{"formula": "a-In–Ga–Zn–O with cation ratio In:Ga:Zn = 3:1:1", "case": "In atom (bonded to 6 O; 2.70 Å from the defect) at interstitial H (charge -1; as a hydroxyl; nearest metals In at 2.7 Å, In at 2.7 Å, In at 2.7 Å, In at 2.8 Å and Ga at 3.1 Å)", "xc": "r²SCAN", "remark": "not checked against measurements; a learned potential made the glass; metals trap two of the electrons, and in HSE06 such forms are almost never as stable as charge +1; includes a lasting rearrangement of the glass; without the cell's charged background, about 0.2 eV higher per unit of positive charge; with the core hole its sign may differ", "ΔEB(In 1s, initial state) with respect to the pristine-film In average [eV]": -0.48, "initial-state ΔBE(In 1s) vs. the same atom without the defect [eV]": 0.15}
{"formula": "a-In–Ga–Zn–O with cation ratio In:Ga:Zn = 5:1:3", "case": "In atom (bonded to 5 O and 1 H; to 6 O without the defect; 1.89 Å from the defect) at interstitial H (charge -1; as H on metal; nearest metals Zn at 1.7 Å, In at 1.9 Å, Zn at 2.5 Å, Ga at 2.9 Å and In at 3.2 Å)", "xc": "r²SCAN", "remark": "not checked against measurements; a learned potential made the glass; usually not the lowest form at this charge; without the cell's charged background, about 0.2 eV higher per unit of positive charge; with the core hole its sign may differ", "ΔEB(In 1s, initial state) with respect to the pristine-film In average [eV]": 0.32, "initial-state ΔBE(In 1s) vs. the same atom without the defect [eV]": -0.13}
{"formula": "amorphous In-Ga oxide (In:Ga = 1:1)", "case": "In atom (bonded to 6 O; 3.68 Å from the defect) at an O vacancy with one H 4.3 Å away (charge -1; as H on metal; the missing O was bonded to 1 In and 2 Ga; the metals nearest to the vacant site are Ga at 1.6 Å, Ga at 1.7 Å, In at 1.8 Å, Ga at 2.7 Å and Ga at 4.2 Å)", "xc": "r²SCAN", "remark": "not checked against measurements; a learned potential made the glass; metals trap two of the electrons, and in HSE06 such forms are almost never as stable as charge +1; without the cell's charged background, about 0.2 eV higher per unit of positive charge; with the core hole its sign may differ", "ΔEB(In 1s, initial state) with respect to the pristine-film In average [eV]": -0.10, "initial-state ΔBE(In 1s) vs. the same atom without the defect [eV]": -0.08}
{"formula": "a-In–Ga–Zn–O with cation ratio In:Ga:Zn = 1:4:1", "case": "In atom (bonded to 6 O; 2.77 Å from the defect) at an O vacancy with one H 2.6 Å away (charge -1; as H on metal; the missing O was bonded to 1 In and 2 Ga; the metals nearest to the vacant site are Ga at 1.4 Å, In at 1.9 Å, Ga at 2.1 Å, Zn at 3.1 Å and Ga at 3.4 Å)", "xc": "r²SCAN", "remark": "not checked against measurements; a learned potential made the glass; metals trap two of the electrons, and in HSE06 such forms are almost never as stable as charge +1; without the cell's charged background, about 0.2 eV higher per unit of positive charge; with the core hole its sign may differ", "ΔEB(In 1s, initial state) with respect to the pristine-film In average [eV]": -0.29, "initial-state ΔBE(In 1s) vs. the same atom without the defect [eV]": -0.04}
{"formula": "amorphous In2O3", "case": "In atom (bonded to 5 O; to 6 O without the defect; 3.66 Å from the defect) at interstitial H (charge -1; as a hydroxyl; nearest metals In at 2.5 Å, In at 2.6 Å, In at 2.8 Å, In at 2.9 Å and In at 3.3 Å)", "xc": "r²SCAN", "remark": "not checked against measurements; a learned potential made the glass; it may ionize in a larger cell; metals trap two of the electrons, and in HSE06 such forms are almost never as stable as charge +1; without the cell's charged background, about 0.2 eV higher per unit of positive charge; with the core hole its sign may differ", "ΔEB(In 1s, initial state) with respect to the pristine-film In average [eV]": 0.02, "initial-state ΔBE(In 1s) vs. the same atom without the defect [eV]": 0.08}
{"formula": "a-In–Ga–Zn–O with cation ratio In:Ga:Zn = 2:1:2", "case": "In atom (bonded to 5 O; 3.71 Å from the defect) at an O vacancy (charge +2; the missing O was bonded to 3 In; nearest metals In at 2.3 Å, In at 2.4 Å, In at 2.5 Å, Zn at 3.2 Å and In at 3.4 Å)", "xc": "r²SCAN", "remark": "not checked against measurements; a learned potential made the glass; includes a lasting rearrangement of the glass; without the cell's charged background, about 0.2 eV higher per unit of positive charge; with the core hole its sign may differ", "ΔEB(In 1s, initial state) with respect to the pristine-film In average [eV]": 0.42, "initial-state ΔBE(In 1s) vs. the same atom without the defect [eV]": 0.29}
{"formula": "a-In–Ga–Zn–O with cation ratio In:Ga:Zn = 2:1:3", "case": "In atom (bonded to 6 O; 3.81 Å from the defect) at interstitial H (charge -1; as H on metal; nearest metals In at 1.8 Å, Zn at 2.4 Å, Zn at 2.5 Å, In at 2.8 Å and Zn at 3.0 Å)", "xc": "r²SCAN", "remark": "not checked against measurements; a learned potential made the glass; usually not the lowest form at this charge; without the cell's charged background, about 0.2 eV higher per unit of positive charge; with the core hole its sign may differ", "ΔEB(In 1s, initial state) with respect to the pristine-film In average [eV]": -0.03, "initial-state ΔBE(In 1s) vs. the same atom without the defect [eV]": 0.11}
{"formula": "amorphous In-Ga-Zn oxide (In:Ga:Zn = 1:2:1)", "case": "In atom (bonded to 6 O; 3.90 Å from the defect) at an O vacancy holding one H (charge +1; as H on metal; the missing O was bonded to 1 In and 2 Ga; nearest metals Ga at 1.8 Å, In at 2.3 Å, Zn at 2.8 Å, Zn at 2.8 Å and Zn at 3.1 Å)", "xc": "r²SCAN", "remark": "not checked against measurements; a learned potential made the glass; without the cell's charged background, about 0.2 eV higher per unit of positive charge; with the core hole its sign may differ", "ΔEB(In 1s, initial state) with respect to the pristine-film In average [eV]": 0.59, "initial-state ΔBE(In 1s) vs. the same atom without the defect [eV]": -0.10}
{"formula": "a-In–Ga–Zn–O with cation ratio In:Ga:Zn = 3:2:1", "case": "In atom (bonded to 6 O; 3.66 Å from the defect) at an O vacancy holding one H (charge -1; as H on metal; the missing O was bonded to 1 In, 2 Ga and 1 Zn; nearest metals Ga at 1.8 Å, In at 1.9 Å, Ga at 2.3 Å, Zn at 2.3 Å and Ga at 3.5 Å)", "xc": "r²SCAN", "remark": "not checked against measurements; a learned potential made the glass; metals trap two of the electrons, and in HSE06 such forms are almost never as stable as charge +1; without the cell's charged background, about 0.2 eV higher per unit of positive charge; with the core hole its sign may differ", "ΔEB(In 1s, initial state) with respect to the pristine-film In average [eV]": 0.53, "initial-state ΔBE(In 1s) vs. the same atom without the defect [eV]": 0.02}
{"formula": "a-In–Ga–Zn–O with cation ratio In:Ga:Zn = 4:1:1", "case": "In atom (bonded to 5 O; to 6 O without the defect; 2.43 Å from the defect) at an O vacancy (charge 0; the missing O was bonded to 2 In, 1 Ga and 1 Zn; nearest metals Zn at 1.7 Å, Ga at 1.7 Å, In at 2.4 Å, In at 2.4 Å and Ga at 3.3 Å)", "xc": "r²SCAN", "remark": "not checked against measurements; a learned potential made the glass; with the core hole its sign may differ", "ΔEB(In 1s, initial state) with respect to the pristine-film In average [eV]": 0.39, "initial-state ΔBE(In 1s) vs. the same atom without the defect [eV]": 0.27}
{"formula": "a-In–Ga–Zn–O with cation ratio In:Ga:Zn = 1:3:6", "case": "In atom (bonded to 6 O; 3.46 Å from the defect) at interstitial H (charge +1; as a hydroxyl; nearest metals Ga at 2.4 Å, Ga at 2.5 Å, Zn at 2.6 Å, Zn at 2.7 Å and Ga at 2.9 Å)", "xc": "r²SCAN", "remark": "not checked against measurements; a learned potential made the glass; without the cell's charged background, about 0.2 eV higher per unit of positive charge; with the core hole its sign may differ", "ΔEB(In 1s, initial state) with respect to the pristine-film In average [eV]": 0.43, "initial-state ΔBE(In 1s) vs. the same atom without the defect [eV]": 0.26}
{"formula": "amorphous InGaO_x (In/Ga = 1/2)", "case": "In atom (bonded to 5 O; 2.54 Å from the defect) at interstitial H (charge -1; as a hydroxyl; nearest metals In at 2.5 Å, In at 2.5 Å, In at 2.5 Å, Ga at 2.9 Å and Ga at 3.1 Å)", "xc": "r²SCAN", "remark": "not checked against measurements; a learned potential made the glass; metals trap two of the electrons, and in HSE06 such forms are almost never as stable as charge +1; includes a lasting rearrangement of the glass; without the cell's charged background, about 0.2 eV higher per unit of positive charge; with the core hole its sign may differ", "ΔEB(In 1s, initial state) with respect to the pristine-film In average [eV]": 0.29, "initial-state ΔBE(In 1s) vs. the same atom without the defect [eV]": 0.23}
{"formula": "amorphous InZnO_x (In/Zn = 2/1)", "case": "In atom (bonded to 6 O; 2.68 Å from the defect) at interstitial H (charge +1; as a hydroxyl; nearest metals In at 2.6 Å, In at 2.7 Å, In at 3.0 Å, In at 3.1 Å and In at 3.1 Å)", "xc": "r²SCAN", "remark": "not checked against measurements; a learned potential made the glass; includes a lasting rearrangement of the glass; without the cell's charged background, about 0.2 eV higher per unit of positive charge; with the core hole its sign may differ", "ΔEB(In 1s, initial state) with respect to the pristine-film In average [eV]": -0.13, "initial-state ΔBE(In 1s) vs. the same atom without the defect [eV]": 0.14}
{"formula": "amorphous InGaO_x (In/Ga = 2/1)", "case": "In atom (bonded to 7 O; 3.75 Å from the defect) at interstitial H (charge -1; as a hydroxyl; nearest metals Ga at 2.3 Å, In at 2.4 Å, In at 2.5 Å, In at 2.7 Å and In at 2.8 Å)", "xc": "r²SCAN", "remark": "not checked against measurements; a learned potential made the glass; it may ionize in a larger cell; metals trap two of the electrons, and in HSE06 such forms are almost never as stable as charge +1; without the cell's charged background, about 0.2 eV higher per unit of positive charge; with the core hole its sign may differ", "ΔEB(In 1s, initial state) with respect to the pristine-film In average [eV]": -0.05, "initial-state ΔBE(In 1s) vs. the same atom without the defect [eV]": 0.10}
{"formula": "amorphous In-Ga-Zn oxide (In:Ga:Zn = 2:1:1)", "case": "In atom (bonded to 6 O; to 5 O without the defect; 3.97 Å from the defect) at an O vacancy (charge 0; the missing O was bonded to 2 In, 1 Ga and 1 Zn; nearest metals Ga at 2.2 Å, Zn at 2.2 Å, In at 2.3 Å, In at 2.6 Å and In at 3.0 Å)", "xc": "r²SCAN", "remark": "not checked against measurements; a learned potential made the glass; includes a lasting rearrangement of the glass; with the core hole its sign may differ", "ΔEB(In 1s, initial state) with respect to the pristine-film In average [eV]": 0.18, "initial-state ΔBE(In 1s) vs. the same atom without the defect [eV]": 0.12}
{"formula": "amorphous InZnO_x (In/Zn = 5/1)", "case": "In atom (with a share of the trapped electrons; neighbours O at 2.11, 2.17, 2.24, 2.26 and 2.34 Å; nearest metal In at 2.91 Å; 2.42 Å from the defect) at an O vacancy holding one H (charge -1; as H on metal; the missing O was bonded to 4 In; nearest metals In at 2.0 Å, In at 2.2 Å, In at 2.3 Å, In at 2.4 Å and Zn at 3.3 Å)", "xc": "r²SCAN", "remark": "not checked against measurements; a learned potential made the glass; it may ionize in a larger cell; metals trap two of the electrons, and in HSE06 such forms are almost never as stable as charge +1; without the cell's charged background, about 0.2 eV higher per unit of positive charge; with the core hole its sign may differ", "ΔEB(In 1s, initial state) with respect to the pristine-film In average [eV]": 0.06, "initial-state ΔBE(In 1s) vs. the same atom without the defect [eV]": 0.06}
{"formula": "a-In–Ga–Zn–O with cation ratio In:Ga:Zn = 2:3:1", "case": "In atom (bonded to 5 O; to 6 O without the defect; 3.30 Å from the defect) at interstitial H (charge -1; as H on metal; nearest metals In at 1.9 Å, In at 2.0 Å, Ga at 2.7 Å, In at 3.1 Å and Zn at 3.2 Å)", "xc": "r²SCAN", "remark": "not checked against measurements; a learned potential made the glass; usually not the lowest form at this charge; includes a lasting rearrangement of the glass; without the cell's charged background, about 0.2 eV higher per unit of positive charge; with the core hole its sign may differ", "ΔEB(In 1s, initial state) with respect to the pristine-film In average [eV]": 0.00, "initial-state ΔBE(In 1s) vs. the same atom without the defect [eV]": -0.23}
{"formula": "a-In–Ga–Zn–O with cation ratio In:Ga:Zn = 10:1:1", "case": "In atom (with a share of the trapped electrons; neighbours O at 2.15, 2.16, 2.26 and 2.28 Å; nearest metal In at 3.10 Å; 4.09 Å from the defect) at interstitial H (charge -1; as a hydroxyl; nearest metals In at 2.7 Å, In at 2.8 Å, Zn at 2.9 Å, In at 3.2 Å and In at 3.3 Å)", "xc": "r²SCAN", "remark": "not checked against measurements; a learned potential made the glass; it may ionize in a larger cell; metals trap two of the electrons, and in HSE06 such forms are almost never as stable as charge +1; without the cell's charged background, about 0.2 eV higher per unit of positive charge; with the core hole its sign may differ", "ΔEB(In 1s, initial state) with respect to the pristine-film In average [eV]": 0.54, "initial-state ΔBE(In 1s) vs. the same atom without the defect [eV]": 0.54}
{"formula": "amorphous InZnO_x (In/Zn = 1/5)", "case": "In atom (bonded to 5 O; 3.75 Å from the defect) at an O vacancy (charge 0; the missing O was bonded to 4 Zn; nearest metals Zn at 1.6 Å, Zn at 1.7 Å, Zn at 1.8 Å, Zn at 2.0 Å and Zn at 3.4 Å)", "xc": "r²SCAN", "remark": "not checked against measurements; a learned potential made the glass; with the core hole its sign may differ", "ΔEB(In 1s, initial state) with respect to the pristine-film In average [eV]": 0.10, "initial-state ΔBE(In 1s) vs. the same atom without the defect [eV]": 0.06}
{"formula": "amorphous InGaO_x (In/Ga = 1/5)", "case": "In atom (bonded to 5 O; 3.40 Å from the defect) at an O vacancy with one H 3.0 Å away (charge -1; as H on metal; the missing O was bonded to 3 Ga; the metals nearest to the vacant site are Ga at 1.4 Å, Ga at 1.7 Å, Ga at 2.2 Å, Ga at 3.5 Å and Ga at 3.5 Å)", "xc": "r²SCAN", "remark": "not checked against measurements; a learned potential made the glass; metals trap two of the electrons, and in HSE06 such forms are almost never as stable as charge +1; includes a lasting rearrangement of the glass; without the cell's charged background, about 0.2 eV higher per unit of positive charge; with the core hole its sign may differ", "ΔEB(In 1s, initial state) with respect to the pristine-film In average [eV]": 0.03, "initial-state ΔBE(In 1s) vs. the same atom without the defect [eV]": 0.07}
{"formula": "amorphous InGaO_x (In/Ga = 3/1)", "case": "In atom (bonded to 5 O; 3.38 Å from the defect) at an O vacancy holding one H (charge +1; as H on metal; the missing O was bonded to 3 In and 1 Ga; nearest metals In at 2.1 Å, Ga at 2.2 Å, In at 2.2 Å, In at 2.5 Å and In at 3.4 Å)", "xc": "r²SCAN", "remark": "not checked against measurements; a learned potential made the glass; without the cell's charged background, about 0.2 eV higher per unit of positive charge; with the core hole its sign may differ", "ΔEB(In 1s, initial state) with respect to the pristine-film In average [eV]": 0.04, "initial-state ΔBE(In 1s) vs. the same atom without the defect [eV]": 0.06}
{"formula": "amorphous In-Zn oxide (In:Zn = 1:3)", "case": "In atom (bonded to 5 O; 3.82 Å from the defect) at an O vacancy holding one H (charge +1; as H on metal; the missing O was bonded to 4 Zn; nearest metals Zn at 1.9 Å, Zn at 2.0 Å, Zn at 2.0 Å, Zn at 3.0 Å and Zn at 3.5 Å)", "xc": "r²SCAN", "remark": "not checked against measurements; a learned potential made the glass; without the cell's charged background, about 0.2 eV higher per unit of positive charge; with the core hole its sign may differ", "ΔEB(In 1s, initial state) with respect to the pristine-film In average [eV]": -0.17, "initial-state ΔBE(In 1s) vs. the same atom without the defect [eV]": -0.04}
{"formula": "amorphous InGaZnO4 of low density (5.53 g/cm³)", "case": "In atom (bonded to 6 O; 3.57 Å from the defect) at an O vacancy holding two H (charge 0; as two H on metals; the missing O was bonded to 3 In and 1 Ga; nearest metals Ga at 1.9 Å, In at 2.3 Å, In at 2.4 Å, In at 2.8 Å and Zn at 3.3 Å)", "xc": "r²SCAN", "remark": "not checked against measurements; a learned potential made the glass; includes a lasting rearrangement of the glass; with the core hole its sign may differ", "ΔEB(In 1s, initial state) with respect to the pristine-film In average [eV]": -0.14, "initial-state ΔBE(In 1s) vs. the same atom without the defect [eV]": 0.11}
{"formula": "amorphous InZnO_x (In/Zn = 1/1)", "case": "In atom (bonded to 5 O; 3.86 Å from the defect) at an O vacancy (charge 0; the missing O was bonded to 3 In; nearest metals In at 2.0 Å, In at 2.3 Å, In at 2.6 Å, Zn at 3.2 Å and Zn at 3.3 Å)", "xc": "r²SCAN", "remark": "not checked against measurements; a learned potential made the glass; it may ionize in a larger cell; with the core hole its sign may differ", "ΔEB(In 1s, initial state) with respect to the pristine-film In average [eV]": 0.61, "initial-state ΔBE(In 1s) vs. the same atom without the defect [eV]": 0.01}